First-principles data

Task: estimate the DFT (PBEsol) result for a (010) film of HfIn2 (about 14 Å thick, with Cd for the outermost In).
Answer: work function 4.20 eV

Q: What does SevenNet-0 (machine-learned potential) give for Si substituting for C in Sc4CSn2 [I4/mmm] (1 in 5)?
A: The substitution energy is 2.19 eV.

Q: What does r2SCAN+SOC give for a neutral Sn-on-Sb antisite in AuSnSb [P3m1] (27-atom cell) (remark: doubtful)?
A: The density of states within about 0.4 eV of the Fermi level is 0.490 states/eV per atom.

Q: What does DFT (PBEsol) give for a neutral titanium-on-arsenic antisite (Ti_As) in As2 Ba1 O8 Ti1 [C2/m, no. 12] (36-atom simulation cell)?
A: The net spin moment of the cell is 0.980 μB and the largest spin moment on one atom is 0.105 μB.

Task: estimate the HSE06 hybrid DFT result for Sc4P2SbAsO16 [Immm].
Answer: mean distance from As to its 6 nearest neighbours 1.866 Å

Q: What does r2SCAN meta-GGA give for intermetallic WPd3 [Fmmm, no. 69]?
A: The lattice constant a is 5.448 Å, the lattice constant b is 5.454 Å, the lattice constant c is 7.990 Å, the density is 14.07 g/cm³, the mean distance to the nearest neighbour is 2.724 Å and the mean distance from Pd to its 12 nearest neighbours is 2.759 Å.

Q: What does DFT-LDA give for a neutral tantalum-on-copper antisite (Ta_Cu) in titanium tantalum copper germanide TiTaCu2Ge4 [P4mm, no. 99] (32-atom simulation cell)?
A: The density of states within about 0.4 eV of the Fermi level is 0.331 states/eV per atom.

Q: What does r2SCAN meta-GGA give for a neutral bromine vacancy (V_Br) in a sheet of Bi1 Br1 Se1 (36-atom simulation cell) (remark: doubtful)?
A: The ionization energy is 5.30 eV.

Task: estimate the r2SCAN meta-GGA result for a (001)-cut slab of Ge1 Ni3 Si2 (~8 Å slab cut parallel to {101} of the tetragonal parent structure, with Pt occupying the outermost Ni sites).
Answer: density of states within about 0.2 eV of the Fermi level 0.428 states/eV per atom

Task: estimate the DFT (PBEsol) result for a neutral platinum vacancy (V_Pt) in titanium platinum silicide Ti3Pt4Si4 [C2/m, no. 12] (33-atom simulation cell).
Answer: density of states within about 0.4 eV of the Fermi level 0.570 states/eV per atom

Q: What does HSE06 hybrid DFT give for Ba1 Hf1 O6 Sr1 Zr1 [F-43m, no. 216]?
A: The theoretical band gap is 4.83 eV.

Q: What does PET-OMat-S (machine-learned potential) give for Cd2Zn4STe4Se [Cm]?
A: The volume is 29.0 Å³/atom.

Task: estimate the MACE-MPA-0 (machine-learned potential) result for a neutral V vacancy in V3Cr5 [Im-3m] (32-atom cell, Cr-rich).
Answer: defect formation energy 3.55 eV

Q: What does r2SCAN meta-GGA give for Bi3SbTe6 [P21/m]?
A: The mean electron mass is 0.19 m_e.

Task: estimate the HSE06 hybrid DFT result for Sb substituting for Mg in MgZn2S2Se [Imm2] (1 in 9) (remark: doubtful).
Answer: theoretical widest gap near the Fermi level 0.994 eV

Task: estimate the r2SCAN meta-GGA result for substitutional indium on the zinc site (In_Zn) in wurtz-stannite Cu2ZnSiS4 (site fraction 1/4).
Answer: substitution energy 1.69 eV

Task: estimate the DFT (PBEsol) result for a neutral aluminum vacancy (V_Al) (next to 8 Al, 2 Nb and 2 Ta) in intermetallic TaNbMoAl9 [Cm, no. 8] (36-atom supercell, elemental reference states).
Answer: defect formation energy 1.54 eV

Q: What does r2SCAN meta-GGA give for Li substituting for Na in NaMgLaTeO6 [P21/m] (1 in 4)?
A: The theoretical widest gap near the Fermi level is 3.646 eV and the theoretical gap between filled and empty levels is 3.646 eV.

Q: What does HSE06 hybrid DFT give for the (100) surface of RuAsSe [P21/c] (11.2 Å film)?
A: The electron affinity is 4.73 eV.

Q: What does PET-OMat-S+D3(BJ) (machine-learned potential) give for a neutral tellurium-on-mercury antisite (Te_Hg) (4-fold site) in Br3 Hg2 Te1 [P2_1/c, no. 14] (24-atom supercell, elemental reference states)?
A: The defect formation energy is 1.16 eV.

Task: estimate the DFT (PBEsol) result for the titanium tantalum germanide TiTa2Ge6 [C222, no. 21].
Answer: energy of formation -0.40 eV/atom

Q: What does OFR2 give for a neutral nitrogen vacancy (V_N) (next to 6 Ta) in tantalum niobium nitride TaNbN [P-3m1, no. 164] (24-atom simulation cell)?
A: The density of states within about 0.4 eV of the Fermi level is 0.536 states/eV per atom.

Task: estimate the r2SCAN meta-GGA result for the (11-20) surface of Pt3Ag [R-3m] (6.9 Å film).
Answer: work function 4.62 eV

Q: What does DFT (PBEsol) give for HfTiMoPd [P4mm]?
A: The bulk modulus is 174 GPa.

Q: What does r2SCAN meta-GGA give for the (010) surface of YHOSe [P21/m] (11.8 Å film)?
A: The surface energy is 0.70 J/m2.

Q: What does r2SCAN meta-GGA give for a neutral germanium-on-magnesium antisite (Ge_Mg) in magnesium ruthenium cobalt germanide MgRuCoGe [F-43m, no. 216] (32-atom supercell, elemental reference states)?
A: The defect formation energy is -0.79 eV.

Q: What does DFT (PBEsol) give for Ta substituting for Sc in Sc2AgZn [P4/mmm] (1 in 16)?
A: The density of states within about 0.4 eV of the Fermi level is 0.896 states/eV per atom.

Q: What does DFT (PBEsol) give for a neutral Si vacancy (9-fold site) in HfMoSi4 [P4/mmm] (24-atom cell)?
A: The density of states within about 0.4 eV of the Fermi level is 0.391 states/eV per atom.

Task: estimate the SCAN+rVV10 result for an intermetallic Ti3Nb2Al2(0001) slab [R-3m, no. 166] (film thickness 13.3 Å).
Answer: work function 3.20 eV

Q: What does r2SCAN+rVV10 give for Pd substituting for Cu (site 2 of 2) in Cu3Al [I4/mmm] (4.17% Pd)?
A: The density of states within about 0.4 eV of the Fermi level is 0.277 states/eV per atom.

Task: estimate the BEEF-vdW result for substitutional antimony on the vanadium site (Sb_V) in cesium vanadium fluoride Cs2VF6 [Fm-3m, no. 225] (site fraction 1/4) (remark: doubtful: it includes the strain energy of another functional's geometry).
Answer: substitution energy 3.26 eV

Q: What does DFT-LDA give for Br3 Cl3 K1 V2 [Cm, no. 8]?
A: The density of states within about 0.4 eV of the Fermi level is 0.694 states/eV per atom, the spin polarisation near the Fermi level is 100 % and the largest spin moment on one atom is 2.344 μB.